AgMo₆S₈ Chevrel phase; r²SCAN; computed band gap E_g: 0.00 eV [measured: band gap 0 eV (Chevrel, a metal, no gap)]